Crystal	Case	Theory	Remark	Initial-state contribution to the mean oxygen 1s binding-energy shift from the same atoms in the absence of the defect [eV]
underdense amorphous InGaZnO4 of density 5.24 g/cm³	14 O atoms (those within 4 Å of the defect) at an O vacancy (charge 0; the missing O was bonded to 1 In, 1 Ga and 1 Zn; nearest metals Ga at 1.5 Å, In at 1.9 Å, Zn at 3.0 Å, Zn at 3.4 Å and Zn at 3.7 Å)	r²SCAN	not checked against measurements; a learned potential made the glass	0.05